Computed values

DFT-r2SCAN gives NbIn5Al (P4/mmm) a largest atomic magnetic moment of 0.78 μB, a saturation magnetic polarisation J_s of 0.00 T, an absolute spin polarisation at the Fermi level of 0.00 % and an energy of the lowest non-ferromagnetic order relative to the ferromagnetic state of -11 meV per magnetic atom.